First-principles data

compound; space group; case; method; remark; result; expt.
TiVO₄; No. 26; +1.5% biaxial strain parallel to (001), zero out-of-plane strain; BLYP; -; "density of states within about 0.4 eV of the Fermi level 0.211 states/eV per atom; spin polarisation near the Fermi level 77.88 %; largest spin moment on one atom 0.990 μB"; -
L12 CoPt₃; -; ↑↑↓↓ spin order; r2SCAN; -; "density of states within about 0.4 eV of the Fermi level 1.128 states/eV per atom; largest spin moment on one atom 2.289 μB; energy relative to the parallel start 159.1 meV per Co atom"; CoPt3 (Cu3Au type, Pm-3m): ordered moment = 1.64 μB (for Co, atomically ordered)
SrCa3MgIn3; R-3m; R-3m order with 50% unlike pairs; r2SCAN; -; "density of states within about 0.4 eV of the Fermi level 0.487 states/eV per atom; energy relative to the R3m order with 50% unlike pairs 8.116 meV/atom"; -
BaSrIrO₄; No. 63; -; vdW-DF-C09; doubtful: the cells may be in different spin or electronic states, so their differences needn't come from the stated change; density of states within about 0.4 eV of the Fermi level 0.474 states/eV per atom; -
TaNbAl₆; No. 65; -; PBEsol; -; "density of states within about 0.4 eV of the Fermi level 0.173 states/eV per atom; shear modulus (Hill average) 110.7 GPa; Young's modulus (Hill average) 261.5 GPa; Poisson's ratio (Hill average) 0.181; longitudinal speed of sound in a polycrystal 7.004 km/s; transverse speed of sound in a polycrystal 4.372 km/s"; -
LiBi3O8; C2/m; -; LDA; -; density of states within about 0.4 eV of the Fermi level 0.148 states/eV per atom; -
Ti3Au3Zn3Al2Ga; P-1; P-1 order with 67% unlike pairs; PBEsol; -; density of states within about 0.4 eV of the Fermi level 0.590 states/eV per atom; -
Cu₄SnGeTe₆; No. 8; -1% axial strain in the [010] direction; PBEsol; -; "density of states within about 0.4 eV of the Fermi level 0.235 states/eV per atom; energy relative to the unstrained cell 0.611 meV/atom; uniaxial stress, positive in tension -0.683 GPa"; -
Hf₂ZrTiSe₈; No. 12; -; vdW-DF-cx; -; density of states within about 0.4 eV of the Fermi level 0.183 states/eV per atom; -
Au₂Al₃Zn; No. 224; -; rSCAN; doubtful; density of states within about 0.4 eV of the Fermi level 0.339 states/eV per atom; -
In₃Al₂GaN₅Sb; No. 8; -; SCAN+rVV10; doubtful; density of states within about 0.4 eV of the Fermi level 0.195 states/eV per atom; -
LaFe₄Al₈; No. 139; ferromagnetic; r2SCAN; -; "density of states within about 0.4 eV of the Fermi level 0.517 states/eV per atom; spin polarisation near the Fermi level -41.00 %; largest spin moment on one atom 2.118 μB"; -
Ta₂MnPd₉; No. 123; -; r2SCAN+rVV10; -; "density of states within about 0.4 eV of the Fermi level 0.476 states/eV per atom; spin polarisation near the Fermi level 5.91 %; largest spin moment on one atom 4.422 μB"; -
Sn₂C₉Si₅; No. 160; -; GFN1-xTB (tight binding); doubtful: it relaxed to a cell whose proportions differ from the given one's by over 8%; density of states within about 0.4 eV of the Fermi level 0.202 states/eV per atom; -
CuNiO₂; No. 47; -1% axial strain in the [010] direction; HISS; -; density of states within about 0.4 eV of the Fermi level 0.214 states/eV per atom; -
TiCrB₄; No. 191; -; r2SCAN; -; density of states within about 0.4 eV of the Fermi level 0.443 states/eV per atom; -
Cs₂FeF₆; No. 164; spin-unpolarized; PBEsol; -; density of states within about 0.4 eV of the Fermi level 0.926 states/eV per atom; -
TaAu₃; No. 59; -; PBEsol; -; "density of states within about 0.4 eV of the Fermi level 0.390 states/eV per atom; shear modulus (Hill average) 68.45 GPa; Young's modulus (Hill average) 184.9 GPa; Poisson's ratio (Hill average) 0.351; longitudinal speed of sound in a polycrystal 3.963 km/s; transverse speed of sound in a polycrystal 1.900 km/s"; -
Sr₂TiRuO₆; No. 123; P4/mmm ordered phase, 33% dissimilar pairs; r2SCAN; -; "density of states within about 0.4 eV of the Fermi level 0.337 states/eV per atom; energy relative to the Fm-3m order 34.47 meV/atom"; -
MgSn₃; No. 123; -; PBEsol; -; "density of states within about 0.4 eV of the Fermi level 0.486 states/eV per atom; highest zone-centre vibration of the computed cell 151.2 cm⁻¹"; -
Sn₅Pb₄Si₃; No. 156; pressure: 0.5 GPa; LAK; -; density of states within about 0.4 eV of the Fermi level 0.170 states/eV per atom; -
TaSeS; No. 166; -; r2SCAN+D3(BJ); -; density of states within about 0.4 eV of the Fermi level 0.460 states/eV per atom; -
HfTiZr2Ta4Ge4; P4mm; +2% uniaxial strain along [100]; PBEsol; -; "density of states within about 0.4 eV of the Fermi level 0.532 states/eV per atom; energy relative to the unstrained cell 1.333 meV/atom; uniaxial stress, positive in tension 1.122 GPa"; -
CrRh2Pb; I4/mmm; +1% biaxial strain in the (001) plane; TM; -; "density of states within about 0.4 eV of the Fermi level 0.597 states/eV per atom; largest spin moment on one atom 3.040 μB"; -
Cu₇Ni; No. 225; -; BEEF-vdW; -; density of states within about 0.4 eV of the Fermi level 0.360 states/eV per atom; -
Hf₂ZrNbS₈; No. 156; pressure: 2 GPa; rev-vdW-DF2; -; density of states within about 0.4 eV of the Fermi level 0.241 states/eV per atom; -
FePtPdNi; No. 25; -; AM05; -; "density of states within about 0.4 eV of the Fermi level 0.966 states/eV per atom; spin polarisation near the Fermi level -55.51 %; largest spin moment on one atom 3.116 μB"; -
LaFeSnN; P4/nmm; spins ferromagnetic; SOGGA11; -; "density of states within about 0.4 eV of the Fermi level 0.501 states/eV per atom; spin polarisation near the Fermi level -26.02 %; largest spin moment on one atom 2.148 μB"; -
In2BiS4; Imma; +4.5% uniaxial strain along [010]; MS-PBEl; doubtful: the average over energy may be far from the value at the Fermi level itself, and can even change the other way; density of states within about 0.4 eV of the Fermi level 0.252 states/eV per atom; -
Hf₂Te; No. 12; +2% biaxial strain parallel to (001); r2SCAN+SOC; -; density of states within about 0.4 eV of the Fermi level 0.669 states/eV per atom; -
Sr₂CaMgCu₄Sb₄; No. 12; -; r2SCAN; -; density of states within about 0.4 eV of the Fermi level 0.087 states/eV per atom; -
Y₅Ge₃; No. 193; pressure: 3 GPa; AM05; -; density of states within about 0.4 eV of the Fermi level 0.639 states/eV per atom; -